Calculated properties

When a neutral V_Te center (site 2 of 2) in CdZnSeTe (I2₁2₁2₁) (32-atom simulation cell, with respect to the elemental phases) is calculated with r2SCAN, the E_f is 2.87 eV. When the (1 1 0) surface of Y-Cu-Ga compound Y₂Cu₂Ga (Cmmm) (film thickness 11.6 Å) is calculated with optPBE-vdW, the density of states within about 0.2 eV of the Fermi energy is 0.705 states/eV per atom. We ran HSE06 on the (0001) surface of Pd3In (P63/mmc) (20.4 Å film) (remark: doubtful: it includes the strain energy of another functional's geometry) and found that its surface energy γ is 1.21 J m-2. When a film, in (110) orientation, of beryllium tin antimonide BeSnSb₂ (~11 Å thick, indexed on the ordered crystal's axes) is calculated with PBEsol, the lattice parameter a is 8.528 angstrom, the b-axis lattice constant is 12.12 angstrom, the mean nearest-neighbour (NN) spacing is 2.519 angstrom and the distance between the outermost atomic planes is 9.201 angstrom. We ran MS1 on the (1 0 0) surface of Fe-Co-Zn compound FeCo₅Zn₂ (I4/mmm) (film thickness 9.8 Å) and found that its density of states within about 0.2 eV of the Fermi energy is 0.483 states/eV per atom, its spin polarization near the Fermi level is -30.20 % and its largest on-site spin moment is 2.941 Bohr magnetons. We ran B3PW91 on Ca2Sn2SeS3 (I4/mmm) and found that its formation energy referenced to the P4/mmm phases of CaSnS₂ and CaSnSe₂ is 3.990 meV atom⁻¹. When the (1 0 0) surface of Ir-Rh compound IrRh₃ (I4/mmm) (film thickness 7.6 Å) is calculated with HSE06 (remark: doubtful: it includes the strain energy of another functional's geometry), the surface energy γ is 2.99 J m-2. When the (0 1 0) surface of calcium rhodium antimonide Ca₂Rh₂Sb (C2/c) (film thickness 11.3 Å) is calculated with HSE06, the electron work function is 3.42 eV. When the Nb-Ag compound Nb₃Ag₂ (Fmmm) is calculated with PBEsol, the cell volume per atom is 17.2 Å³/atom. We ran PBEsol on an I_Te center in chalcopyrite silver indium telluride (1 in every 16 substituted) (remark: doubtful) and found that its substitution energy E_sub is 0.20 eV. We ran HSE06 on In₄GaNAs₄ (1 0 0) (I4̄) (film thickness 4.5 Å) and found that its theoretical lowest direct band-gap energy E_dir is 1.139 eV. When Mn substituting for In in wurtzite InP (P63mc) (1 in 18) is calculated with vdW-DF2, the net magnetic moment of the simulation cell (spin only) is 4 Bohr magnetons and the largest on-site spin moment is 3.811 Bohr magnetons. When the (001) surface of TiAl12 (Im-3) (3.8 Å film) is calculated with LDA, the electron work function is 4.33 eV. We ran HISS on the niobium tungsten silicide Nb₄WSi₃ (I4/mcm) and found that its density of states within about 0.4 eV of the Fermi energy is 0.431 states/eV per atom. When CoPd3 (phase not stated) is measured, the saturation moment per atom is 0.85 μB (extrapolated to 0 K and infinite field, magnetic induction). When the Co-Pd compound CoPd₃ (P4/mmm) is calculated with LDA, the net magnetic moment μ is 0.69 μB per atom. When the Cs-Mg-Sn compound Cs₂MgSn (Cmcm) is calculated with PET-OMat-S (machine-learned potential), the cell volume per atom is 48.7 Å³/atom.